At the MACE-MPA-0 (machine-learned potential) level, Ge on the Si site in Rh₄NiSi₂ in R3̄m, #166 (1 in 8) shows a ΔE_sub of 0.90 eV. According to DFT-LDA, the (112̄0) WSiC₂ surface in R3m, #160 (7.7 Å film) has a DOS near E_F (about ±0.2 eV) of 0.401 states/eV per atom.